Computed values

Y substituting for Zn at the 180° domain wall on (21-30) in wurtzite ZnO, IDB* inversion domain boundary, kinks every 2½ unit cells, wall step by motion of these kinks, defect charge +1, 1 defect per 89 Å² of wall by HSE06 on r2SCAN+rVV10 geometries (remark: not checked against measurements; uncorrected for its images' field, which can attract the wall) -> binding energy to the wall (positive if they attract) 0.112 eV, size of its energy difference between the two domains 0.001 eV
substitutional Sr on the Hf site at the 90° head-to-tail (011) domain wall of orthorhombic Pca2_1 HfO2, twin domains related by (a,c,b), b and c interchanged, defect charge -2, site (0, 0, 0) of the nonpolar parent cell, 74 Å² of wall per defect by LDA on r2SCAN+rVV10 geometries (remark: not checked against measurements; the periodic cell distorts the wall's potential step; the wall slides freely from some places; the wall is held partway through a step, so it depends on the defects' spacing; uncorrected for its images' field, which can attract the wall) -> binding energy to the wall (positive if they attract) 0.184 eV